We ran ωB97X-D3(BJ) on the gas-phase silylation Ru(C2H5)Cp(CO)2 + Si2H6 → Ru(SiH3)Cp(CO)2 + SiH3CH2CH3 and found that its length of the new ruthenium–silicon bond in the first reaction product is 2.36 angstrom, its Ru–Si Mayer bond order in the first product (new bond) is 0.90, its first product's Hirshfeld charge on ruthenium is 0.25 e, its r_Si–C (new bond in product 2) is 1.87 angstrom, its Mayer bond index for the Si-C bond formed in the second product is 1.06 and its Hirshfeld atomic charge of Si in the second reaction product is 0.30 e.

We ran ωB97X-D3(BJ) on the gas-phase silylation Ru(acac)2(CO)2 + SiH4 → Ru(SiH3)(acac)(CO)2 + Hacac (Hacac: acetylacetone (enol), acac: acetylacetonate) and found that its length of the new ruthenium–silicon bond in the first reaction product is 2.30 angstrom, its Ru–Si Mayer bond order in the first product (new bond) is 1.08, its first product's Hirshfeld charge on ruthenium is 0.31 e, its r_H–O (new bond in product 2) is 1.01 angstrom and its Mayer bond index for the H-O bond formed in the second product is 0.86.

We ran ωB97X-D3(BJ) on the gas-phase reaction RuCp2 + Si(OH)3(Si(OH)3) → Ru(Si(OH)3)Cp + Si(OH)3(cyclo[CHCHCHCHCH]) (second reactant: a molecular model of an oxygen vacancy, which is an Si-Si bond; surface modeled: silica) (remark: the new group bends back onto the metal, which a surface may not allow) and found that its length of the new ruthenium–silicon bond in the first reaction product is 2.29 angstrom, its Ru–Si Mayer bond order in the first product (new bond) is 0.98 and its first product's Hirshfeld charge on ruthenium is 0.23 e.